## InAl2AsSb2 (Imm2), (010) surface, 19.4 Å film
r²SCAN results
surface energy γ: 0.63 J/m²

## ScNi4Cu intermetallic (F-43m, no. 216), Cu(Ni)^× defect, calculated in a cell of 24 atoms
r2SCAN+rVV10 results
density of electronic states g(E) within roughly 0.4 eV on either side of the Fermi level: 0.871 states/eV per atom

## CdHg4Se2Te3 (R3m, no. 160), (11-20)-oriented surface, 6.8-Å-thick slab
MACE-MPA-0 (machine-learned potential) results
surface energy γ: 0.12 J/m²

## cubic triniobium tin
PBEsol+DMFT results
highest long-lived on-site d-electron moment in the paramagnetic (PM) phase: 0.167 μB
maximum instantaneous local moment of a d shell: 1.747 μB